According to SCAN+rVV10, La2Li3AlPb4 (P-4m2, tetragonal) has a D(E) averaged from about 0.2 eV below to about 0.2 eV above EF of 0.117 states/eV per atom.
At the PET-OMat-S+D3(BJ) (machine-learned potential) level, Ga4NP3 (P3m1, trigonal) (under an applied pressure of 12 GPa) shows a volume per atom of 16.2 Å³ per atom.
According to r2SCAN meta-GGA, GaAlBSb3 (Cm, monoclinic) has a ΔEf of 0.05 eV per atom.
At the HSE06 hybrid DFT level, calcium ferrite-type CaAl2O4 (Pnma) shows a calculated energy band gap of 6.77 eV.
At the rev-vdW-DF2 level, RuRh2Al3 (P-3m1, trigonal) shows a D(E) averaged from about 0.2 eV below to about 0.2 eV above EF of 0.197 states/eV per atom.
At the GGA-PBEsol level, Ti2V3Rh (R-3m, rhombohedral) shows a minimum optical phonon frequency ω_min at the Γ point (imaginary modes negative) of 166.8 1/cm.
At the TPSS level, ScHfTaO6 (P-31c, trigonal) shows a ΔEf of -3.24 eV per atom.
According to HISS, Sr4Ag3Ga (Pmm2, orthorhombic) (at the lattice parameters of Sr4Zn3Ga) has a calculated energy band gap of 0.00 eV.
According to GGA-PBEsol, Sc2Fe17 (R-3m, rhombohedral) (at the lattice parameters of Y2Fe17) has a D(E) averaged from about 0.4 eV below to about 0.4 eV above EF of 1.182 states/eV per atom, a spin polarization near the Fermi level of 1.17 % and a max. atomic spin moment ms of 2.543 μ_B.
According to HSE06 hybrid DFT, Hf5IrGa2 (I4/mmm, tetragonal) has a bulk modulus B0 of 133 GPa.
According to TM, FePt5 (P4/mmm, tetragonal) (uud state) has a D(E) averaged from about 0.4 eV below to about 0.4 eV above EF of 1.210 states/eV per atom, a spin polarization near the Fermi level of -1.57 %, a max. atomic spin moment ms of 3.043 μ_B and an energy relative to the FM-initialized state of 89.92 meV per Fe atom.
According to GGA-PBEsol, AuSn4InSb4 (P2, monoclinic) has a D(E) averaged from about 0.2 eV below to about 0.2 eV above EF of 0.494 states/eV per atom.
At the HSE06 hybrid DFT level, PdCo2Pt5Ni2 (P2/m, monoclinic) shows a D(E) averaged from about 0.2 eV below to about 0.2 eV above EF of 0.283 states/eV per atom, a spin polarization near the Fermi level of -6.07 % and a max. atomic spin moment ms of 2.469 μ_B.
At the GGA-PBEsol level, Cs2KRbSe6 (Cm, monoclinic) shows an electron effective mass m* of 0.53 m₀.
At the r2SCAN meta-GGA level, Mn3Sn (P63/mmc, hexagonal) (remark: doubtful) shows an orbital moment m_orb of the most strongly magnetic element of 0.005 μ_B.
At the HSE06 hybrid DFT level, Nb4MoSi3C8 (P3m1) (-1.6% biaxial strain in the (0001) plane) shows a calculated energy band gap of 0.00 eV.
At the PET-MAD-S 1.6 (machine-learned potential) level, CsTaCl6 (R-3, rhombohedral) (remark: without LO-TO splitting) shows a top zone-centre optical mode of 375 1/cm.
At the r2SCAN+D3(BJ) level, C17H13F3O5S (P-1, triclinic) (under an applied pressure of 2 GPa) shows a reciprocal of the direction-averaged inverse hole effective mass of 1.654 m₀.
According to MACE-MPA-0 (machine-learned potential), Pd2PtNi3 (R-3m, rhombohedral) has an elastic stiffness constant C44 of 61.04 GPa, a Voigt-Reuss-Hill Poisson ratio ν_VRH of 0.340, a speed of sound (longitudinal, polycrystalline) of 4.788 km s⁻¹, an aggregate shear-wave velocity VS of 2.356 km s⁻¹ and a θD from elastic constants of 331.7 K.
At the GGA-PBEsol level, Hf3Mn2Ag (P4/mmm, tetragonal) (under an applied pressure of 15 GPa) shows a volume per atom of 15.2 Å³ per atom.
According to DFT-LDA, NbRh2 (Fd-3m) has a volume per atom of 15.0 Å³ per atom.
According to r2SCAN meta-GGA, MoB3 (R-3m, rhombohedral) has a ρ_calc of 6.293 g/cc, a mean nearest-neighbor separation of 1.851 Å, a unit cell dimension a of 3.011 Å, a lattice parameter c of 25.90 Å and an average Mo-site bond length (10 nearest neighbors) of 2.326 Å.
At the SevenNet-l3i5 (machine-learned potential) level, Ca3Ga3Si2SbO14 (P321, trigonal) (remark: without LO-TO splitting) shows a top zone-centre optical mode of 945 1/cm.
According to GGA-PBEsol, Cu4MnSi2S7 (C2, monoclinic) has a magnetic moment of 0.36 Bohr magnetons per atom.